vdW-DF-cx run on (110)-oriented inverse Heusler Mn2CoGe surface, 8.0 Å slab (remark: doubtful) finished: calculated bandgap = 0.00 eV
HSE06 run on PtAg3HgCu3 (space group Pmmm) finished: N(E) within ~0.4 eV of EF = 0.221 states/eV per atom
LAK run on (10-10)-oriented MgCd2Zn3S6 surface (space group P31m), 17.6 Å slab finished: ionization potential = 6.52 eV
r2SCAN+D3(BJ) run on Li2SeI6 (space group R-3) finished: mh* (harmonic average over directions) = 0.795 mₑ